We ran r2SCAN meta-GGA on Pd2 Rh1 Sb4 (C2/m, no. 12) and found that its bulk modulus is 105 GPa. When C13H14N2O4S2 (P2_1, no. 4) is calculated with r2SCAN+rVV10, the electron density of states mass is 5.2 m_e, the effective density of conduction states at 300 K is 3e+20 per cm³, the distance to the next conduction band is 0.00 eV, the hole mass is 4.4 m_e, the hole density of states mass is 9.2 m_e and the effective density of valence states at 300 K is 7e+20 per cm³. We ran r2SCAN+rVV10 shifted to the HSE06 gap on Ba1 Cl1 S1 Tl1 (R3m, no. 160) and found that its refractive index at 589 nm (across c) is 2.25 and its refractive index at 589 nm (along c) is 2.21. When In5 Ir2 La4 (P2/m, no. 10) is calculated with r2SCAN meta-GGA, the reflectance (450 nm) is 51 %, the reflectance (550 nm) is 55 %, the reflectance (633 nm) is 58 % and the reflectance (650 nm) is 59 %.